Computed values

With r2SCAN with semicore states, we obtain for an In atom (bonded to 6 O at 2.15 to 2.32 Å) in reduced-density amorphous InGaZnO4 (ρ = 5.53 g cm⁻³) (pristine, quenched model 4) (remark: such values missed their lab check, which had only other elements; a learned potential made the glass) a quadrupole coupling C_Q of ¹¹⁵In of 128 MHz.